First-principles data

At the ωB97M-V/SMD//B3LYP-D4 with no outer waters level, aqueous-phase [Rh(OH)(H2O)5]2+ (singlet octahedral complex) shows a Rh–OH Wiberg bond index of 0.61, a smallest WBI between Rh and a coordinated water molecule of 0.24 and a max Wiberg BO for Rh–aqua bonds of 0.35.